rhombohedral BiAlO3 (R3c) / PBEsol / ΔEf -2.21 eV/atom